Computed values

the SiSn(001) surface in No. 199 (7.1 Å film, hydrogen-capped) was studied in DFT (PBEsol), where its γ (relative to bulk and molecular H2) equals 0.172 J m⁻².

the Ge5Si(110) surface in No. 12 (7.6 Å film, hydrogen-capped) was studied in DFT (PBEsol), where its γ (relative to bulk and molecular H2) equals 0.369 J m⁻².